First-principles data

formula	symmetry	theory	E(VB) − E(VB−1) in the spin channel of the valence-band maximum [eV]
AtBaFeO6	P312	r2SCAN+U	0.05
Ba3NiRuSbO9	P-3m1	r2SCAN+U	0.15
MgInMoO4	Imma	r2SCAN+U	0.00
LaNiO6RuSr	Pc	r2SCAN+U	0.00
As2Cu5O12	P-1	r²SCAN	0.04
Ca2CrF6	P21/c	r2SCAN+U	0.00
BaRu2O6	P-31m	r²SCAN	0.56
AgO8S2Sr	P-1	r²SCAN	0.04
Li2O8P2V	P21/c	r2SCAN+U	0.00
AgCrSe2	P63/mmc	r²SCAN	0.00
Co2Cr3O12	Pbcn	r2SCAN+U	0.00
Ag2BaF8Ir	P2/m	r²SCAN	0.12